Within PBEsol, MoLi₂NaO₃F₃ (R3) is found to have an E_f of -2.5 eV per atom.
Sr2La6Li3Mg (I4mm) was studied in PBEsol, where its E_f equals 0.1 eV per atom.
Within SevenNet-l3i5 (machine-learned potential), V₃HfN₄ (Pm-3m) is found to have an E_f of -1.1 eV per atom.
Within optB88-vdW, In₅PdZr (P4/mmm) (remark: doubtful: it includes the strain energy of another functional's geometry) is found to have an E_f of -0.2 eV per atom.
KCa2BiO5 (Immm) was studied in PBEsol+D3(BJ) (remark: doubtful: it includes the strain energy of another functional's geometry), where its E_f equals -2.1 eV per atom.
Al₃AuRh₂Zr₃ (P-62m) was studied in WC (remark: doubtful: it includes the strain energy of another functional's geometry), where its E_f equals -0.8 eV per atom.
Zr2Rh2In (P4/mbm) was studied in r2SCAN, where its E_f equals -0.8 eV per atom.
ReMo₂S₄Se₂ (Cm) was studied in rev-vdW-DF2, where its E_f equals -0.7 eV per atom.